Simulation summary

Calculations on TiO$_2$ in P4$_2$/mnm (rutile-type, tension parallel to [100] (other stress components fully relaxed)) with r2SCAN (remark: past the first instability in r2SCAN) yield a transverse strain (along [010], at 17.5% tensile strain) of -7.6 %, a transverse strain (along [010], at 20% tensile strain) of -8.3 %, a transverse strain (along [010], at 22.5% tensile strain) of -8.8 %, a transverse strain (along [010], at 25% tensile strain) of -9.3 %, a transverse strain (along [010], at 27.5% tensile strain) of -9.7 % and a transverse strain (along [010], at 30% tensile strain) of -10.0 %.

Calculations on a surface Ti atom (bonded to H and 8 Si; 0.1 Å below the adsorbate-free surface's top heavy atom) beside reacted AlHMe2 (split into C2H6Al (on Si and Ti) and H (on Si and Ti)) on clean (001)-oriented C54 TiSi$_2$ surface (θ = 0.64 nm⁻²) with PBEsol ΔSCF on r2SCAN+rVV10 geometries (remark: its lab check passed, but had no case like this; the thin slab distorts; the surface is metastable, as it has a lower form; other products may be lower) yield a core-level Ti 2p3/2 binding-energy shift (relative to the substrate's own line) of 0.32 eV.